Computed values

gaseous Co2(CO)8, name: dicobalt octacarbonyl; ωB97X-D3(BJ); interatomic distance d(Co-Co) 2.528 Å; Co-C distance (min.) 1.786 Å